First-principles data

Crystal & Case & Theory & Remark & Result \\
\hline
gaseous AlMe2(NiPr2)⁻ & doublet, anion of: (diisopropylamido)dimethylaluminium & ωB97X-D3(BJ) & the ion is at best metastable & Hirshfeld charge on the Al atom 0.10 e; Hirshfeld charge on each methyl ligand -0.34 e; Hirshfeld charge on the diisopropylamido ligand -0.43 e; Hirshfeld spin population on the Al atom 0.69; Hirshfeld spin population on each methyl ligand 0.09; Hirshfeld spin population on the diisopropylamido ligand 0.13 \\
gaseous Al(OH2)⁻ & singlet, rearranged, anion of: aquaaluminium & ωB97X-D3(BJ) & - & Hirshfeld charge on the Al atom -0.33 e \\
gaseous AlPhCl2⁻ & doublet, anion of: dichloro(phenyl)aluminium & ωB97X-D3(BJ) & - & Hirshfeld charge on the Al atom 0.14 e; Hirshfeld charge on the phenyl ligand -0.43 e; Hirshfeld charge on each Cl atom -0.35 e; Hirshfeld spin population on the Al atom 0.74; Hirshfeld spin population on the phenyl ligand 0.12; Hirshfeld spin population on each Cl atom 0.07 \\
gaseous AlCl2(AsH3) & name: (arsine)dichloroaluminium & ωB97X-D3(BJ) & - & Hirshfeld charge on the Al atom 0.22 e; Hirshfeld charge on each Cl atom -0.26 e; Hirshfeld charge on the arsine ligand 0.29 e; Hirshfeld spin population on the Al atom 0.74; Hirshfeld spin population on each Cl atom 0.08; Hirshfeld spin population on the arsine ligand 0.10 \\
gaseous AlF2I & name: difluoroiodoaluminium & ωB97X-D3(BJ) & - & Hirshfeld charge on the Al atom 0.67 e; Hirshfeld charge on each F atom -0.29 e; Hirshfeld charge on the I atom -0.09 e \\
gaseous AlCl2(NEt2)⁻ & doublet, anion of: dichloro(diethylamido)aluminium & ωB97X-D3(BJ) & - & Hirshfeld charge on the Al atom 0.13 e; Hirshfeld charge on each Cl atom -0.36 e; Hirshfeld charge on the diethylamido ligand -0.41 e; Hirshfeld spin population on the Al atom 0.73; Hirshfeld spin population on each Cl atom 0.08; Hirshfeld spin population on the diethylamido ligand 0.11 \\
gaseous AlCl2(OSiH3)⁻ & doublet, anion of: dichloro(siloxo)aluminium & ωB97X-D3(BJ) & - & Hirshfeld charge on the Al atom 0.17 e; Hirshfeld charge on each Cl atom -0.36 e; Hirshfeld charge on the siloxo ligand -0.46 e; Hirshfeld spin population on the Al atom 0.78; Hirshfeld spin population on each Cl atom 0.08; Hirshfeld spin population on the siloxo ligand 0.06 \\
gaseous AlMe(OH) & name: hydroxo(methyl)aluminium & ωB97X-D3(BJ) & - & Hirshfeld charge on the Al atom 0.41 e; Hirshfeld charge on the methyl ligand -0.16 e; Hirshfeld charge on the hydroxo ligand -0.25 e; Hirshfeld spin population on the Al atom 0.78; Hirshfeld spin population on the methyl ligand 0.15; Hirshfeld spin population on the hydroxo ligand 0.08 \\